* BaCoGe (P4/nmm): DFT (PBEsol) lowest zone-center optical phonon frequency (negative if imaginary) 63.66 cm⁻¹
* MgLaIr2Ge2 (P-3m1): r2SCAN meta-GGA lowest zone-center optical phonon frequency (negative if imaginary) 55.04 cm⁻¹
* TiTaO4 (P2_1/c): MACE-MPA-0 (machine-learned potential) lowest zone-center optical phonon frequency (negative if imaginary) 43.71 cm⁻¹
* IrPTe (Pca2_1): DFT (PBEsol) lowest zone-center optical phonon frequency (negative if imaginary) 111.2 cm⁻¹